Calculated properties

With PBEsol, we obtain for a neutral Zn-on-Ir antisite (next to 4 Cu and 8 Ir) in Ir2CuZn [P4mm] (32-atom cell) a density of states within about 0.4 eV of the Fermi level of 0.657 states/eV per atom.

Calculations on a (110) surface slab of Th-Ir-Bi compound ThIrBi (thickness of about 7 Å, with substitution of the outermost Th by Sc) with mBEEF yield a density of states within about 0.2 eV of the Fermi level of 0.915 states/eV per atom.

Calculations on Se on the O site (Se_O) in tetragonal CuRh2O4 (1 out of 16) with LDA yield a density of states within about 0.4 eV of the Fermi level of 0.872 states/eV per atom, a net spin moment of the cell of 0.002 μB and a largest spin moment on one atom of 0.001 μB.

With HISS, we obtain for a (11-20) slab of rhombohedral SrCaNI [R-3m, #166] (t_film = 5.8 Å) a computed band gap of 1.48 eV.